First-principles data

According to hybrid DFT (HSE06), the neutral palladium vacancy (V_Pd) (next to 2 Bi, 8 Pd and 2 Ti) in BiPd6Ti (P4/mmm, no. 123) (32-atom cell, from the pure elements) (remark: doubtful: it includes the strain energy of another functional's geometry) has a formation energy of 1.70 eV. According to rVV10, a neutral Cu interstitial in LaHCl2 (R3m) (28-atom cell, from the pure elements) has a formation energy of 2.78 eV. According to r2SCAN+rVV10+SOC, neutral interstitial tellurium (Te_i) in CdS3TeZn3 (Cm, no. 8) (32-atom cell, from the pure elements) (remark: doubtful: it includes the strain energy of another functional's geometry) has a formation energy of 1.94 eV. At the r2SCAN+SOC level, a neutral Au vacancy in AuAg2 (I4/mmm) (27-atom cell, Au-rich) (remark: doubtful: it includes the strain energy of another functional's geometry) shows a formation energy of 0.78 eV. According to N12, the neutral barium vacancy (V_Ba) (next to 3 Br, 1 Pd and 2 Pt) in Ba4Br2PdPt (P2/m, no. 10) (32-atom cell, from the pure elements) (remark: doubtful: it includes the strain energy of another functional's geometry) has a formation energy of 1.96 eV. At the DFT (PBEsol) level, a neutral B vacancy (site 3 of 3) in PuOsB4 (Cmmm) (24-atom cell, from the pure elements) (remark: not the ground state) shows a formation energy of 1.65 eV. According to hybrid DFT (HSE06), neutral hydrogen in an interstitial position (H_i) in Au2Ba4O8Sr (I4/mmm, no. 139) (60-atom cell, from the pure elements) (remark: doubtful: it includes the strain energy of another functional's geometry) has a formation energy of 2.31 eV. At the r2SCAN+D3(BJ) level, the neutral palladium vacancy (V_Pd) in Pd2S3 (Pmmn, no. 59) (30-atom cell, Pd-rich) shows a formation energy of 2.02 eV. At the SevenNet-0 (machine-learned potential) level, the neutral fluorine vacancy (V_F) in F6NaPtRb (P312, no. 149) (27-atom cell, from the pure elements) shows a formation energy of 2.48 eV. According to DFT (r2SCAN), the neutral niobium vacancy (V_Nb) in BaNb2O6 (C2/m, no. 12) (27-atom cell, from the pure elements) has a formation energy of 13.71 eV. According to hybrid DFT (HSE06), a neutral La-on-Au antisite (next to 3 Au) in La2Au3Cu (Pmm2) (24-atom cell, from the pure elements) (remark: doubtful: it includes the strain energy of another functional's geometry) has a formation energy of 1.95 eV. At the PET-OMat-S (machine-learned potential) level, a neutral Nb vacancy in Heusler NbCo2Al (Fm-3m) (32-atom cell, from the pure elements) shows a formation energy of 2.46 eV. At the SCAN+rVV10 level, the neutral nitrogen vacancy (V_N) (site 2 of 3) in Al4In2N3P3 (P3m1, no. 156) (48-atom cell, from the pure elements) (remark: doubtful: it includes the strain energy of another functional's geometry) shows a formation energy of 2.66 eV. According to SevenNet-l3i5 (machine-learned potential), the neutral chromium vacancy (V_Cr) in CaCrH6Na (F-43m, no. 216) (36-atom cell, from the pure elements) has a formation energy of 2.32 eV. According to hybrid DFT (HSE06), a neutral iron-on-platinum antisite (Fe_Pt) (next to 4 Fe and 8 Pt) in Fe4Ni4Pt5 (P-1, no. 2) (26-atom cell, from the pure elements) (remark: doubtful: it includes the strain energy of another functional's geometry) has a formation energy of 0.03 eV. According to DFT (r2SCAN), a neutral calcium-on-palladium antisite (Ca_Pd) in Ca2InPd (P4/mmm, no. 123) (32-atom cell, from the pure elements) has a formation energy of 2.17 eV. At the rVV10 level, the neutral selenium vacancy (V_Se) (site 3 of 4) in Hf2Se4TaTe2 (P3m1, no. 156) (36-atom cell, from the pure elements) shows a formation energy of 3.71 eV. At the optB88-vdW level, a neutral bismuth-on-tellurium antisite (Bi_Te) (site 1 of 2) in BiGe2Te3Y6 (C2/m, no. 12) (36-atom cell, from the pure elements) (remark: doubtful: it includes the strain energy of another functional's geometry) shows a formation energy of 1.40 eV. According to DFT (PBEsol), the neutral nitrogen vacancy (V_N) in C6FeMn2N6 (P-31m, no. 162) (30-atom cell, from the pure elements) has a formation energy of 3.34 eV. At the DFT (PBEsol) level, the neutral carbon vacancy (V_C) in CGe3Mo5 (P63/mcm, no. 193) (36-atom cell, from the pure elements) shows a formation energy of 0.64 eV. According to hybrid DFT (HSE06), the neutral sulfur vacancy (V_S) (site 4 of 4) in BiS2Sc (P1, no. 1) (32-atom cell, from the pure elements) (remark: doubtful: a reported test of magnetic order or of stability may not show what is said of it) has a formation energy of 3.25 eV. At the rVV10 level, the neutral selenium vacancy (V_Se) (site 2 of 3) in HfSe3TeTi (Pm, no. 6) (24-atom cell, from the pure elements) shows a formation energy of 2.57 eV. At the DFT-LDA level, a neutral zinc-on-cadmium antisite (Zn_Cd) in a sheet of CdSe3Zn2 (36-atom cell, from the pure elements) (remark: doubtful: it includes the strain energy of another functional's geometry) shows a formation energy of -0.34 eV. According to PET-OMAD-S (machine-learned potential), a neutral titanium-on-tungsten antisite (Ti_W) in Ru4Ti5W (P4/mmm, no. 123) (40-atom cell, from the pure elements) has a formation energy of -0.10 eV. According to WC, a neutral Ca vacancy (next to 6 Au, 2 Ca and 6 Sn) in Ca2Au3Sn2 (C2/m) (42-atom cell, from the pure elements) (remark: doubtful: it includes the strain energy of another functional's geometry) has a formation energy of 3.57 eV. At the r2SCAN+SOC level, a neutral Zr-on-Hf antisite in HfZrAuAg (P4mm) (32-atom cell, from the pure elements) (remark: doubtful: it includes the strain energy of another functional's geometry) shows a formation energy of -0.03 eV. According to DFT (PBEsol), a neutral arsenic-on-gallium antisite (As_Ga) (site 4 of 4) in As7Ga8P (Cmm2, no. 35) (32-atom cell, from the pure elements) has a formation energy of 2.09 eV. At the SCAN+rVV10 level, the neutral indium vacancy (V_In) (site 5 of 5) in As3In5P2 (Cm, no. 8) (30-atom cell, from the pure elements) (remark: doubtful: it includes the strain energy of another functional's geometry) shows a formation energy of 3.86 eV. At the r2SCAN+SOC level, a neutral selenium-on-iodine antisite (Se_I) (site 1 of 2) in Ba4I2PdSe (P2/m, no. 10) (32-atom cell, from the pure elements) (remark: doubtful: it includes the strain energy of another functional's geometry) shows a formation energy of -1.03 eV. According to SevenNet-l3i5 (machine-learned potential), a neutral C-on-N antisite in HgFeC4N4S4 (I-4) (28-atom cell, from the pure elements) has a formation energy of 2.79 eV. At the DFT (r2SCAN) level, a neutral indium-on-platinum antisite (In_Pt) in In3Mg3Pt2Rh (P31m, no. 157) (54-atom cell, from the pure elements) (remark: doubtful: it includes the strain energy of another functional's geometry) shows a formation energy of 1.37 eV. At the PET-OMat-S (machine-learned potential) level, a neutral Hf vacancy (site 2 of 2) in Hf3Zr4N7 (C2/m) (42-atom cell, from the pure elements) shows a formation energy of 2.76 eV.